Computed values

We ran DFT-r2SCAN on NbRhAl2 (Cmmm) and found that its electronic DOS in a window of about ±0.4 eV centered on the Fermi energy is 0.352 states/eV per atom, its G_VRH is 93.50 GPa, its Young's modulus (Voigt–Reuss–Hill average) is 238.6 GPa, its ν_H is 0.276, its polycrystalline longitudinal sound velocity is 6.590 km s⁻¹ and its polycrystalline shear wave velocity is 3.667 km s⁻¹.
We ran DFT-PBEsol on In substituting for Nb in Heusler NbCo2Al (Fm-3m) (1 in 8) and found that its electronic DOS in a window of about ±0.4 eV centered on the Fermi energy is 0.563 states/eV per atom, its degree of spin polarisation around E_F is 12.12 %, its total spin moment m_s of the cell is 13.77 μ_B and its highest spin magnetic moment among all atomic sites is 0.955 μ_B.
We ran DFT (LDA) on a neutral native Bi interstitial in Y4Bi3 (I-43d) (28-atom cell) and found that its electronic DOS in a window of about ±0.4 eV centered on the Fermi energy is 0.802 states/eV per atom.
When a neutral Hf monovacancy (site 2 of 3) in Hf3Zr2CN4 (R3m) (30-atom cell) is calculated with MS0, the electronic DOS in a window of about ±0.4 eV centered on the Fermi energy is 0.229 states/eV per atom.
When SrPd4Si (Pmma) is calculated with OFR2, the electronic DOS in a window of about ±0.4 eV centered on the Fermi energy is 0.352 states/eV per atom.
When a neutral Mg vacancy in CaMgIn (P31m) (27-atom cell) is calculated with BEEF-vdW, the electronic DOS in a window of about ±0.4 eV centered on the Fermi energy is 0.637 states/eV per atom.
When Mg14YSc (P4/mmm) is calculated with DFT-r2SCAN, the electronic DOS in a window of about ±0.4 eV centered on the Fermi energy is 0.479 states/eV per atom.
We ran OFR2 on Sc8Ni6InSn (P2/m) and found that its electronic DOS in a window of about ±0.4 eV centered on the Fermi energy is 0.674 states/eV per atom.
When substitutional Pb on the Ta site (site 2 of 3) in ZrTaC2 (P3m1) (1 in 9) is calculated with DFT-r2SCAN, the electronic DOS in a window of about ±0.4 eV centered on the Fermi energy is 0.269 states/eV per atom.
When substitutional Li on the Au site (11-fold site) in MgAu7Al2 (Fmmm) (1 in 21) is calculated with DFT-r2SCAN, the electronic DOS in a window of about ±0.4 eV centered on the Fermi energy is 0.282 states/eV per atom.
We ran DFT-r2SCAN on a neutral Tl monovacancy in LiTl2TiCl6 (R-3) (40-atom cell) (remark: doubtful) and found that its electronic DOS in a window of about ±0.4 eV centered on the Fermi energy is 0.204 states/eV per atom.
We ran DFT-r2SCAN on a neutral C monovacancy (next to 1 Cr and 5 Ti) in CrTi3C2N2 (P4mm) (32-atom cell) and found that its electronic DOS in a window of about ±0.4 eV centered on the Fermi energy is 0.274 states/eV per atom, its degree of spin polarisation around E_F is -13.42 %, its total spin moment m_s of the cell is 0.132 μ_B and its highest spin magnetic moment among all atomic sites is 2.441 μ_B.
We ran r2SCAN+rVV10 on substitutional Fe on the Ru site (8-fold site) in V4Ru3Co (P4/mmm) (1 in 12) and found that its electronic DOS in a window of about ±0.4 eV centered on the Fermi energy is 0.971 states/eV per atom, its degree of spin polarisation around E_F is 44.05 %, its total spin moment m_s of the cell is 16.61 μ_B and its highest spin magnetic moment among all atomic sites is 2.196 μ_B.
When substitutional Zr on the vanadium site in VNbCSn (P-3m1) (1 in 8) is calculated with DFT-PBEsol, the electronic DOS in a window of about ±0.4 eV centered on the Fermi energy is 0.603 states/eV per atom.
We ran r2SCAN+D3(BJ)-ATM on a neutral Cu monovacancy (site 1 of 2) in Cu4ZnAl3 (Pmma) (32-atom cell) and found that its electronic DOS in a window of about ±0.4 eV centered on the Fermi energy is 0.196 states/eV per atom.
We ran DFT-HSE06 on a neutral C vacancy in Zr2PbC (P63/mmc) (32-atom cell) and found that its electronic DOS in a window of about ±0.4 eV centered on the Fermi energy is 0.420 states/eV per atom.
We ran r2SCAN+SOC on substitutional Pt on the Pd site in Sr2PdNiAs4 (Pm) (1 in 4) and found that its electronic DOS in a window of about ±0.4 eV centered on the Fermi energy is 0.383 states/eV per atom.
We ran DFT-PBEsol on a neutral Zn monovacancy (next to 4 Ag, 2 La and 6 Zn) in LaAg5Zn7 (C2) (26-atom cell) and found that its electronic DOS in a window of about ±0.4 eV centered on the Fermi energy is 0.395 states/eV per atom.
We ran DFT (LDA) on a neutral Si-on-Pt antisite defect (3-fold site) in Sr2Pt4Si3 (C2) (36-atom cell) and found that its electronic DOS in a window of about ±0.4 eV centered on the Fermi energy is 0.513 states/eV per atom.
When ScCrO4 (I4_1/amd) is calculated with HSE12, the electronic DOS in a window of about ±0.4 eV centered on the Fermi energy is 0.000 states/eV per atom and the highest spin magnetic moment among all atomic sites is 0.860 μ_B.
We ran DFT-HSE06 on a neutral Rh monovacancy in YbRhIn5 (P4/mmm) (28-atom cell) (remark: doubtful) and found that its electronic DOS in a window of about ±0.4 eV centered on the Fermi energy is 0.314 states/eV per atom.
When AuAg12Sn3 (Amm2) is calculated with DFT-HSE06, the electronic DOS in a window of about ±0.4 eV centered on the Fermi energy is 0.250 states/eV per atom.
We ran HSEsol on substitutional I on the S site (next to 1 Mo and 2 W) in SnW2MoS8 (Pmm2) (1 in 16) and found that its electronic DOS in a window of about ±0.4 eV centered on the Fermi energy is 0.143 states/eV per atom.
When substitutional W on the Ta site in TaNbMoP3 (P3m1) (1 in 4) is calculated with DFT-HSE06, the electronic DOS in a window of about ±0.4 eV centered on the Fermi energy is 0.309 states/eV per atom.